First-principles data

Task: estimate the DFT-LDA result for orthorhombic ordered In₀.₅Ga₀.₂₅Al₀.₂₅N (#38) (under uniaxial strain of +1% in the [100] direction).
Answer: strong-absorption edge at α = 10 × 10⁴ cm⁻¹ 2.508 eV, reflectivity R(λ = 589 nm) 21.43 %, real refractive index (589 nm) 2.666, optical constant k at λ = 589 nm 0.363, real refractive index (193 nm) 2.325 and optical constant k at λ = 193 nm 1.512

Task: estimate the r2SCAN meta-GGA result for orthorhombic Mg₂TeO₅ (#63) (remark: doubtful: two programs disagree under PBEsol).
Answer: strong-absorption edge at α = 10 × 10⁴ cm⁻¹ 4.543 eV, real refractive index (589 nm) 1.815 and real refractive index (193 nm) 1.694

Q: What does DD-r2SCANH give for monoclinic SnGaSiN₃ (#9)?
A: The strong-absorption edge at α = 10 × 10⁴ cm⁻¹ is 3.351 eV, the reflectivity R(λ = 589 nm) is 20.78 %, the real refractive index (589 nm) is 2.675, the optical constant k at λ = 589 nm is 0.000, the real refractive index (193 nm) is 2.439 and the optical constant k at λ = 193 nm is 1.375.

Q: What does EV93 give for perovskite cadmium titanium oxide (#62) (under uniaxial strain of -0.8% in the [001] direction)?
A: The strong-absorption edge at α = 10 × 10⁴ cm⁻¹ is 2.747 eV, the reflectivity R(λ = 589 nm) is 23.89 %, the real refractive index (589 nm) is 2.913, the optical constant k at λ = 589 nm is 0.000, the real refractive index (193 nm) is 1.878 and the optical constant k at λ = 193 nm is 1.343.

Task: estimate the RS-DDH result for calcite-type gallium borate (#167).
Answer: strong-absorption edge at α = 10 × 10⁴ cm⁻¹ 8.829 eV, reflectivity R(λ = 589 nm) 7.157 %, real refractive index (589 nm) 1.730, optical constant k at λ = 589 nm 0.000, real refractive index (193 nm) 1.892 and optical constant k at λ = 193 nm 0.000

Task: estimate the CAM-B3LYP result for orthorhombic PbAl₂HfO₆ (#38).
Answer: strong-absorption edge at α = 10 × 10⁴ cm⁻¹ 7.981 eV, reflectivity R(λ = 589 nm) 9.114 %, real refractive index (589 nm) 1.865, optical constant k at λ = 589 nm 0.000, real refractive index (193 nm) 2.085 and optical constant k at λ = 193 nm 0.000

Task: estimate the HSE06 hybrid DFT result for orthorhombic Cu₂CoI₄ (#42) ((001) in-plane biaxial strain of +2.25%, no out-of-plane cell relaxation).
Answer: strong-absorption edge at α = 10 × 10⁴ cm⁻¹ 2.722 eV, reflectivity R(λ = 589 nm) 16.91 %, real refractive index (589 nm) 2.397, optical constant k at λ = 589 nm 0.000, real refractive index (193 nm) 2.398 and optical constant k at λ = 193 nm 0.667

Task: estimate the r2SCAN+D3(BJ) result for triclinic Te₂O₃F₂ (#2) (under uniaxial strain of +3.6% in the [100] direction).
Answer: strong-absorption edge at α = 10 × 10⁴ cm⁻¹ 4.175 eV, reflectivity R(λ = 589 nm) 13.08 %, real refractive index (589 nm) 2.133, optical constant k at λ = 589 nm 0.000, real refractive index (193 nm) 2.058 and optical constant k at λ = 193 nm 1.018

Measurements on Kr (solid, Fm-3m) at ambient pressure find a refractive index of 1.367 (at 589 nm, 67 K).
Q: What does HISS give for cubic krypton (Kr) (#225) (under 6 GPa pressure)?
A: The strong-absorption edge at α = 10 × 10⁴ cm⁻¹ is 10.48 eV, the reflectivity R(λ = 589 nm) is 5.279 %, the real refractive index (589 nm) is 1.597, the optical constant k at λ = 589 nm is 0.000, the real refractive index (193 nm) is 1.702 and the optical constant k at λ = 193 nm is 0.000.

Q: What does SCAN0 give for trigonal Mg₃Zn₃Se₅Te (#156)?
A: The strong-absorption edge at α = 10 × 10⁴ cm⁻¹ is 4.564 eV, the reflectivity R(λ = 589 nm) is 15.06 %, the real refractive index (589 nm) is 2.268, the optical constant k at λ = 589 nm is 0.000, the real refractive index (193 nm) is 2.991 and the optical constant k at λ = 193 nm is 1.299.

Experiment gives ZnS (phase not stated) a refractive index of 2.35 (nominal, over 0.4-20 um).
Q: What does r2SCAN meta-GGA give for 4H-ZnS (P63mc)?
A: The strong-absorption edge at α = 10 × 10⁴ cm⁻¹ is 4.179 eV, the reflectivity R(λ = 589 nm) is 18.14 %, the real refractive index (589 nm) is 2.484, the optical constant k at λ = 589 nm is 0.000, the real refractive index (193 nm) is 2.970 and the optical constant k at λ = 193 nm is 1.936.

Task: estimate the HSE06 hybrid DFT result for inverse perovskite Sr₃GeO (#62) (under 2 GPa pressure) (remark: doubtful: the k-mesh, or the interpolation on it, may be too coarse).
Answer: strong-absorption edge at α = 10 × 10⁴ cm⁻¹ 1.128 eV, reflectivity R(λ = 589 nm) 34.46 %, real refractive index (589 nm) 3.538 and optical constant k at λ = 589 nm 0.999